MgLa2O4 [I4/mmm]; DFT-r2SCAN; avg. Bader charge (La) 2.09 e; avg. Bader charge (Mg) 1.74 e; avg. Bader charge (O) -1.48 e
In3Ir2La3 [P-62m]; DFT-r2SCAN; avg. Bader charge (La) 1.40 e; avg. Bader charge (Ir) -1.59 e; avg. Bader charge (In) -0.34 e